Simulation summary

Q: What does r²SCAN on HSE06 geometries give for Al on Zr's site next to Cl on O's site in monoclinic ZrO2 [P21/c] (charge -1, spin 1/2, on the O site with 3 Zr at a mean 2.09 Å, about C1 symmetry, nucleus: Zr with 7 O at 2.05 to 2.30 Å, 3.29 Å from the atom with the most spin) (remark: hardly checked against measurements for such a metal; the orbital term is left out, and may be large; the isotropic part lacks core polarization; in a test radical the isotropic part was over 25% off the all-electron value)?
A: The axial ⁹¹Zr hyperfine coupling b (A∥ = a + 2b) is -1.13 MHz.

Q: What does PBEsol on HSE06 geometries give for the Nb_Hf–Zr_Hf center in monoclinic HfO2 (charge -1, spin 1, about C1 symmetry, nucleus: Zr with 7 O at 1.99 to 2.28 Å, part of the defect, 3.92 Å from the atom with the most spin) (remark: hardly checked against measurements for such a metal; the isotropic part lacks core polarization)?
A: The axial ⁹¹Zr hyperfine coupling b (A∥ = a + 2b) is 0.77 MHz.

Task: estimate the DFT-HSE06 result for Zr on Si's site next to Zr on Si's site in alpha-quartz SiO2 [P3221] (charge +1, spin 1/2, about C1 symmetry, nucleus: Zr with 4 O at 1.91 to 2.10 Å, part of the defect, 2.1 Å from the atom with the most spin) (remark: the isotropic part lacks core polarization).
Answer: axial ⁹¹Zr hyperfine coupling b (A∥ = a + 2b) -4.52 MHz

Task: estimate the DD-PBE0 on HSE06 geometries result for the Sc_Hf–Ti_Hf center in HfZrO4 [#7] (polar orthorhombic phase, Hf and Zr in alternate (001) planes, charge 0, spin 1/2, about C1 symmetry, nucleus: Zr with 7 O at 2.02 to 2.29 Å, 2.28 Å from the atom with the most spin) (remark: hardly checked against measurements for such a metal; a lower, rearranged state exists; the isotropic part lacks core polarization).
Answer: axial ⁹¹Zr hyperfine coupling b (A∥ = a + 2b) -0.38 MHz

Q: What does PBEsol on HSE06 geometries give for the F_O–Vac_Zr center in zircon-type ZrSiO4 (charge 0, spin 1/2, about C1 symmetry, nucleus: Zr with 8 O at 1.98 to 2.41 Å, 2.41 Å from the atom with the most spin) (remark: this charge is never the stable one; the isotropic part lacks core polarization)?
A: The axial ⁹¹Zr hyperfine coupling b (A∥ = a + 2b) is 0.34 MHz.